Computed values

Measurements on Ca3N2 (β, pseudohexagonal) find a density of 2.67 g/cm³ (theoretical (X-ray) density). When Ca3N2 (space group Pbcn) is calculated with DFT-r2SCAN, the volumetric mass density is 2.83 g/cm3, the energy relative to the most stable decomposition products is 32 meV per atom and the cohesive energy per atom is 4.09 eV per atom.